Simulation summary

Cs4Rb4ZnHgBi4 (C2/m) | hybrid DFT (HSE06) | Cs₂Rb₂HgBi₂–Cs₂Rb₂ZnBi₂ mixing energy (R3̄m endmembers as reference): 0.733 meV atom⁻¹